Simulation summary

- ZrO<sub>2</sub>:Gd (Pca2₁, 6.25% cation-site substitution, 1.56% of O sites vacant for charge balance), (001) film at -1% biaxial strain, one quasi-random Zr30Gd2O63 cell, single domain, axis 1 the long one and 3 along the polarization as counted from fluorite: r²SCAN (remark: not checked against measurements) piezoelectric stress constant e31 -0.30 C m⁻², piezoelectric stress constant e32 -1.61 C m⁻², piezoelectric stress constant e15 0.03 C m⁻², piezoelectric stress constant e24 0.95 C m⁻²
- La-substituted wurtzite GaN (33.3% cation-site substitution), (0001) film at -2% biaxial strain, one quasi-random Ga32La16N48 cell, single domain: r²SCAN+rVV10 (remark: not checked against measurements) piezoelectric stress constant e31 -1.00 C m⁻², piezoelectric stress constant e15 -0.78 C m⁻², effective e<sub>31</sub> of a clamped film -1.12 C m⁻²
- ZrO<sub>2</sub>:Sc (Pca2₁, 12.5% cation-site substitution, 3.12% of O sites vacant for charge balance), stress-free, one quasi-random Zr28Sc4O62 cell, single domain, axis 1 the long one and 3 along the polarization as counted from fluorite: HSE (remark: not checked against measurements; the polar phase is strongly distorted) piezoelectric stress constant e31 -0.01 C m⁻², piezoelectric stress constant e32 -1.34 C m⁻², piezoelectric stress constant e15 -0.03 C m⁻², piezoelectric stress constant e24 0.66 C m⁻²
- wurtzite Al<sub>0.67</sub>Sc<sub>0.33</sub>N with hafnium substituted on 12.5% of cation sites and a compensating cation-vacancy concentration of 4.17% of cation sites, stress-free, one quasi-random Al24Sc16Hf6N48 cell, single domain: HSE (remark: not checked against measurements) piezoelectric stress constant e31 -0.72 C m⁻², piezoelectric stress constant e15 -0.10 C m⁻², effective e<sub>31</sub> of a clamped film -3.47 C m⁻²
- wurtzite AlN co-doped with Ca (16.7% of cation sites) and Si (16.7% of cation sites), (0001) film at -1% biaxial strain, one quasi-random Al32Ca8Si8N48 cell, single domain: LDA (remark: not checked against measurements) piezoelectric stress constant e31 -0.70 C m⁻², piezoelectric stress constant e15 -0.48 C m⁻², effective e<sub>31</sub> of a clamped film -1.10 C m⁻²
- Hf<sub>0.5</sub>Zr<sub>0.5</sub>O<sub>2</sub>:Ba (Pca2₁, 6.25% cation-site substitution, 3.12% of O sites vacant for charge balance), (111) film at +2% biaxial strain, one quasi-random Hf15Zr15Ba2O62 cell, single domain, axis 1 the long one and 3 along the polarization as counted from fluorite: r²SCAN (remark: not checked against measurements; the polar phase is strongly distorted) piezoelectric stress constant e31 -3.48 C m⁻², piezoelectric stress constant e32 -3.18 C m⁻², piezoelectric stress constant e15 -0.63 C m⁻², piezoelectric stress constant e24 0.41 C m⁻²
- polar orthorhombic (space group No. 29) ZrO<sub>2</sub> with Ge on 6.25% of cation sites and uncompensated V_O on 3.12% of the O sublattice, stress-free, one quasi-random Zr30Ge2O62 cell, single domain, axis 1 the long one and 3 along the polarization as counted from fluorite: r²SCAN+rVV10 (remark: not checked against measurements) piezoelectric stress constant e31 -2.02 C m⁻², piezoelectric stress constant e32 -2.18 C m⁻², piezoelectric stress constant e15 -0.49 C m⁻², piezoelectric stress constant e24 0.65 C m⁻²
- HfO<sub>2</sub>:Ce (Pca2₁, Ce on 37.5% of cation sites), stress-free, one quasi-random Hf20Ce12O64 cell, single domain, axis 1 the long one and 3 along the polarization as counted from fluorite: HSE (remark: not checked against measurements; the polar phase is strongly distorted) piezoelectric stress constant e31 0.24 C m⁻², piezoelectric stress constant e32 0.04 C m⁻², piezoelectric stress constant e15 -0.13 C m⁻², piezoelectric stress constant e24 0.58 C m⁻²
- Hf<sub>0.5</sub>Zr<sub>0.5</sub>O<sub>2</sub>:Ti (Pca2₁, Ti on 12.5% of cation sites), stress-free, one quasi-random Hf14Zr14Ti4O64 cell, single domain, axis 1 the long one and 3 along the polarization as counted from fluorite: r²SCAN+rVV10 (remark: not checked against measurements) piezoelectric stress constant e31 -3.48 C m⁻², piezoelectric stress constant e32 -2.54 C m⁻², piezoelectric stress constant e15 -0.53 C m⁻², piezoelectric stress constant e24 0.70 C m⁻²
- ZrO<sub>2</sub>:Tm (Pca2₁, 12.5% cation-site substitution, 3.12% of O sites vacant for charge balance), stress-free, one quasi-random Zr28Tm4O62 cell, single domain, axis 1 the long one and 3 along the polarization as counted from fluorite: LDA (remark: not checked against measurements; the polar phase is strongly distorted) piezoelectric stress constant e31 0.79 C m⁻², piezoelectric stress constant e32 -0.85 C m⁻², piezoelectric stress constant e15 0.11 C m⁻², piezoelectric stress constant e24 0.91 C m⁻²
- ZrO<sub>2</sub>:Ca (Pca2₁, 3.12% cation-site substitution, 1.56% of O sites vacant for charge balance), (001) film at -2% biaxial strain, one quasi-random Zr31CaO63 cell, single domain, axis 1 the long one and 3 along the polarization as counted from fluorite: r²SCAN (remark: not checked against measurements) piezoelectric stress constant e31 -0.63 C m⁻², piezoelectric stress constant e32 -1.91 C m⁻², piezoelectric stress constant e15 -0.04 C m⁻², piezoelectric stress constant e24 0.81 C m⁻²
- noncentrosymmetric orthorhombic Pca2₁ polymorph of ZrO<sub>2</sub>, (001) film at -3% biaxial strain, single domain, axis 1 the long one and 3 along the polarization as counted from fluorite: r²SCAN+rVV10 (remark: not checked against measurements) piezoelectric stress constant e31 -0.65 C m⁻², piezoelectric stress constant e32 -2.18 C m⁻², piezoelectric stress constant e15 0.00 C m⁻², piezoelectric stress constant e24 0.90 C m⁻²
- Y-substituted wurtzite Al<sub>0.67</sub>Sc<sub>0.33</sub>N (8.33% cation-site substitution), (0001) film at +3% biaxial strain, one quasi-random Al28Sc16Y4N48 cell, single domain: LDA (remark: not checked against measurements) piezoelectric stress constant e31 -0.96 C m⁻², piezoelectric stress constant e15 -0.11 C m⁻², effective e<sub>31</sub> of a clamped film -6.98 C m⁻²
- polar orthorhombic (Pca21) Hf0.5Zr0.5O2 with Ca on 3.12% of the cation sites and compensating vacancies on 1.56% of the O sites, (001) film at -2% biaxial strain, one quasi-random Zr16Hf15CaO63 cell, single domain, axis 1 the long one and 3 along the polarization as counted from fluorite: r²SCAN+rVV10 (remark: not checked against measurements) piezoelectric stress constant e31 -0.51 C m⁻², piezoelectric stress constant e32 -1.75 C m⁻², piezoelectric stress constant e15 0.01 C m⁻², piezoelectric stress constant e24 0.78 C m⁻²
- wurtzite AlN with Ca on 25% of the cation sites and Si on 25% of the cation sites, stress-free, one quasi-random Al24Ca12Si12N48 cell, single domain: HSE (remark: not checked against measurements) piezoelectric stress constant e31 -0.52 C m⁻², piezoelectric stress constant e15 -0.20 C m⁻², effective e<sub>31</sub> of a clamped film -0.91 C m⁻²
- Sc-substituted wurtzite AlN (41.7% cation-site substitution), stress-free, one quasi-random Al28Sc20N48 cell, single domain: GGA-PBEsol piezoelectric stress constant e31 -0.83 C m⁻², piezoelectric stress constant e15 -0.20 C m⁻², effective e<sub>31</sub> of a clamped film -3.90 C m⁻²
- wurtzite GaN co-doped with Ca (33.3% of cation sites) and Ta (16.7% of cation sites), stress-free, one quasi-random Ga24Ca16Ta8N48 cell, single domain: HSE (remark: not checked against measurements) piezoelectric stress constant e31 -0.41 C m⁻², piezoelectric stress constant e15 -0.19 C m⁻², effective e<sub>31</sub> of a clamped film -0.29 C m⁻²
- polar orthorhombic (Pca21) ZrO2 with Y on 6.25% of the cation sites and compensating vacancies on 1.56% of the O sites, (001) film at -2% biaxial strain, one quasi-random Zr30Y2O63 cell, single domain, axis 1 the long one and 3 along the polarization as counted from fluorite: r²SCAN+rVV10 (remark: not checked against measurements) piezoelectric stress constant e31 -0.44 C m⁻², piezoelectric stress constant e32 -1.97 C m⁻², piezoelectric stress constant e15 0.02 C m⁻², piezoelectric stress constant e24 0.83 C m⁻²
- Hf<sub>0.5</sub>Zr<sub>0.5</sub>O<sub>2</sub>:La (Pca2₁, 12.5% cation-site substitution, 3.12% of O sites vacant for charge balance), stress-free, one quasi-random Hf14Zr14La4O62 cell, single domain, axis 1 the long one and 3 along the polarization as counted from fluorite: LDA (remark: not checked against measurements) piezoelectric stress constant e31 -0.43 C m⁻², piezoelectric stress constant e32 -1.61 C m⁻², piezoelectric stress constant e15 0.19 C m⁻², piezoelectric stress constant e24 0.58 C m⁻²
- Hf<sub>0.5</sub>Zr<sub>0.5</sub>O<sub>2</sub>:Ce (Pca2₁, Ce on 25% of cation sites), stress-free, one quasi-random Hf12Zr12Ce8O64 cell, single domain, axis 1 the long one and 3 along the polarization as counted from fluorite: GGA-PBEsol (remark: not checked against measurements) piezoelectric stress constant e31 -0.33 C m⁻², piezoelectric stress constant e32 -0.84 C m⁻², piezoelectric stress constant e15 -0.02 C m⁻², piezoelectric stress constant e24 0.77 C m⁻²
- Hf<sub>0.5</sub>Zr<sub>0.5</sub>O<sub>2</sub>:Sr (Pca2₁, 6.25% cation-site substitution, 3.12% of O sites vacant for charge balance), (001) film at -2% biaxial strain, one quasi-random Hf15Zr15Sr2O62 cell, single domain, axis 1 the long one and 3 along the polarization as counted from fluorite: r²SCAN (remark: not checked against measurements) piezoelectric stress constant e31 -0.70 C m⁻², piezoelectric stress constant e32 -1.92 C m⁻², piezoelectric stress constant e15 -0.09 C m⁻², piezoelectric stress constant e24 0.62 C m⁻²
- polar orthorhombic (Pca21) HfO2 with Gd on 12.5% of the cation sites and compensating vacancies on 3.12% of the O sites, (001) film at -2% biaxial strain, one quasi-random Hf28Gd4O62 cell, single domain, axis 1 the long one and 3 along the polarization as counted from fluorite: GGA-PBEsol (remark: not checked against measurements) piezoelectric stress constant e31 0.00 C m⁻², piezoelectric stress constant e32 -1.19 C m⁻², piezoelectric stress constant e15 0.33 C m⁻², piezoelectric stress constant e24 0.84 C m⁻²
- ZrO<sub>2</sub>:La (Pca2₁, 12.5% cation-site substitution, 3.12% of O sites vacant for charge balance), stress-free, one quasi-random Zr28La4O62 cell, single domain, axis 1 the long one and 3 along the polarization as counted from fluorite: LDA (remark: not checked against measurements; the polar phase is strongly distorted) piezoelectric stress constant e31 1.81 C m⁻², piezoelectric stress constant e32 -0.27 C m⁻², piezoelectric stress constant e15 0.34 C m⁻², piezoelectric stress constant e24 1.11 C m⁻²
- B-substituted wurtzite GaN (16.7% cation-site substitution), (0001) film at 0% biaxial strain, one quasi-random Ga40B8N48 cell, single domain: r²SCAN (remark: not checked against measurements) piezoelectric stress constant e31 -0.37 C m⁻², piezoelectric stress constant e15 -0.18 C m⁻², effective e<sub>31</sub> of a clamped film -0.38 C m⁻²